crystal; space group; case; theory; remark; result
Pt3Ni3Ge4 (platinum nickel germanide); #38; v_Ge (q = 0) (next to 4 Ni and 4 Pt), 30-atom simulation cell; HSE06; -; density of states within about 0.4 eV of the Fermi level 0.309 states/eV per atom
Ga7NP2As4; #1; Sn_As (site 4 of 4), substituted fraction x = 1/8; r²SCAN+D3(BJ); -; calculated gap between filled and empty levels 0.000 eV
velikite (Cu2HgSnS4); -; Ga_Sn, substituted fraction x = 1/4; SG4; -; substitution energy -0.6 eV
ordered Sc2In0.5Ga0.5N; #187; (11-20) slab, 6.4 Å thin film; r2SCAN; -; surface energy 1.5 J/m2
ordered BaPdSe1.5S0.5; #6; -; ωB97X; doubtful: it includes the strain energy of another functional's geometry; energy of mixing from BaPdS2 and BaPdSe2 in the Cmcm structure 6.328 meV/atom
Sc-Au-Cu compound Sc5AuCu4; #123; (1 0 1) slab, 12.7 Å thin film; r2SCAN; -; density of states within about 0.2 eV of the Fermi level 0.693 states/eV per atom
YbHg3; P63/mmc; (10-10) surface, 11.2 Å film; mBEEF; doubtful: it includes the strain energy of another functional's geometry; surface energy 0.5 J/m2
Sc4CSb2; #139; Sn_Sb, substituted fraction x = 1/10; r²SCAN+SOC; doubtful: it includes the strain energy of another functional's geometry; substitution energy 0.4 eV
ordered NbWS1.5Se2.5; #6; P_Se (site 1 of 5), substituted fraction x = 1/10; rev-vdW-DF2; -; density of states within about 0.4 eV of the Fermi level 0.465 states/eV per atom
CaMgGe; Pnma; -; evGW0@r²SCAN; -; calculated smallest direct gap 0.500 eV
Sr-Mg-Sn compound SrMg6Sn2; #123; v_Sr (q = 0), 36-atom simulation cell; r2SCAN; -; density of states within about 0.4 eV of the Fermi level 0.317 states/eV per atom
In6NPSb4; Pmm2; neutral In vacancy (next to 2 N), 24-atom cell; SCAN+rVV10; -; density of states within about 0.4 eV of the Fermi level 0.289 states/eV per atom
YbFe2Ge2 (ytterbium iron germanide); #139; (1 0 0) slab, 7.7 Å thin film; r2SCAN; doubtful; work function 4.0 eV
Mg2Zn4SeTe5; P3m1; neutral Te vacancy (site 4 of 5), 36-atom cell, from the pure elements; PBEsol; -; formation energy 3.1 eV
Hf-Ru-Ga compound Hf6RuGa2; #189; Pb_Ga, substituted fraction x = 1/6; r²SCAN+SOC; -; substitution energy 0.7 eV
Ba-Pd-Zn-Al compound BaPdZnAl; #160; (11-20) slab, 8.7 Å thin film; PBEsol; -; calculated band gap 0.0 eV
Sr2TiRuO6 (strontium titanium ruthenium oxide); #225; -; SevenNet-0 (machine-learned potential); -; "longitudinal speed of sound in a polycrystal 6.689 km/s; transverse speed of sound in a polycrystal 3.566 km/s; elastic Debye temperature 512.3 K"
EuVO4 (europium vanadium oxide); -; (001) slab, roughly 11 Å in thickness, outermost O sites occupied by S; HSE06; doubtful: the k-mesh, or the interpolation on it, may be too coarse; net magnetic moment 1.1 μB/atom
NaHgF3 (sodium mercury fluoride); #161; (11-20) slab, 11.7 Å thin film; r2SCAN; -; electron affinity 5.0 eV
BaSrSbI; R3m; (11-20) surface, 7.3 Å film; r2SCAN; -; electron affinity 2.4 eV
Zr5Ga2Sb (zirconium gallium antimonide); #69; -; r2SCAN; -; "lattice constant a 10.27 Å; lattice constant b 10.28 Å; lattice constant c 12.63 Å"
stannite Cu2CdSnTe4; -; -; HSE06; doubtful; calculated widest gap near the Fermi level 0.670 eV
Cu-Al compound Cu2Al; #141; (0 0 1) slab, 5.6 Å thin film; PBEsol; -; surface energy 1.7 J/m2
In2GaAl3P6; C2; Si substituting for In (site 1 of 2), 1 in 6; r2SCAN; -; "calculated widest gap near the Fermi level 1.685 eV; calculated gap between filled and empty levels 0.000 eV"
V-Mo compound V2Mo13; #2; (0 1 0) slab, 12.7 Å thin film; HSE06; -; work function 4.0 eV
ZrBrCl; #160; two-dimensional crystal, thickness of 3 layers; PET-OMat-S+D3(BJ) (machine-learned potential); -; cleavage energy 0.3 J/m2
ordered In0.625Ga0.375P; #160; Al_Ga (site 1 of 3), 16.7% Al doping; LDA; -; "calculated widest gap near the Fermi level 0.459 eV; calculated gap between filled and empty levels 0.459 eV"
Ga2AlAs3 (gallium aluminum arsenide); #9; -; r2SCAN; -; "calculated widest gap near the Fermi level 1.425 eV; calculated gap between filled and empty levels 1.425 eV"
ZrTi3Te12; Cm; -; PET-OMat-S (machine-learned potential); doubtful: it includes the strain energy of another functional's geometry; formation energy -0.5 eV/atom
Mg2PdO4 (magnesium palladium oxide); #74; v_O (q = 0) (next to 3 Mg and 1 Pd), 56-atom simulation cell; r2SCAN; -; "calculated widest gap near the Fermi level 0.442 eV; calculated gap between filled and empty levels 0.328 eV"
Cu6GaO8 (copper gallium oxide); #139; Co_Cu, substituted fraction x = 1/12; r²SCAN+rVV10; -; largest spin moment on one atom 1.289 μB
In2Ga2TeS5; Cm; -; r²SCAN+D3(BJ); -; "hole mass (harmonic mean over directions) 0.480 m_e; median energy of the optical transitions 5.628 eV; energy of mixing from InGaS3 and InGaTe3 in the Cmc21 structure 14.71 meV/atom"